DFT results

We ran r2SCAN+rVV10 on Y-doped 180° (010) domain wall (Y on the Hf site) in the polar orthorhombic Pca2_1 phase of Hf₀.₅Zr₀.₅O₂ (same tetragonal pattern in both domains, no polar-layer offset, cation species alternating by plane along [001], defect charge -1, site (0, 0, 0) of the nonpolar parent cell, wall area per defect 53 Å², wall moving by the shift-inside path (O stays within its cation tetrahedron)) (remark: not checked against measurements; uncorrected for its images' field, which can attract the wall) and found that its overall barrier to wall passage through the defect, lower-barrier direction is 0.314 eV and its overall barrier to wall passage through the defect, higher-barrier direction is 0.425 eV.